Task: estimate the r2SCAN+rVV10 result for Im-3m Li(111) on Pm-3m SmRh(111), fit 3.
Answer: ideal work of separation 2.19 J/m², minimum interfacial distance 2.54 Å and V_CPD -0.893 eV